formula, symmetry, case, theory, result
ZnIr4Fe, -, "(110) slab, t ≈ 8 Å, outermost Fe atoms replaced with Co", DFT (r2SCAN), net magnetic moment μ 0.57 Bohr magnetons per atom
BaN3Cl, P21/m, "(010) slab, 6.7 Å thin film", PBEsol+D3, ionisation energy 5.52 eV